Simulation summary

When Fe_3 on clean tetragonal W$_{2}$N(001) (β-Mo$_{2}$N structure) (lowest form found, including any reaction with the surface) is calculated with DFT (PBEsol) (remark: it reacts with the surface, and a lower structure may well be missing; its magnetic state differs between methods; the surface is metastable, as it has a lower form), the minimum intra-cluster Fe-Fe bond length is 2.62 Å, the d$_{min}$ to surface N is 1.80 Å, the total Bader charge of the cluster is -0.31 e, the net spin magnetisation of the cluster by Hirshfeld partitioning is 2.2 μ_B and the cluster adhesion energy referenced to the unrelaxed gas-phase cluster in its supported shape (positive means bound) is 13.91 eV.